Simulation summary

potassium metaaluminate (Pbca, #61), under biaxial strain of -1.6% in the (001) plane | hybrid DFT (HSE06) | calculated band gap 6.00 eV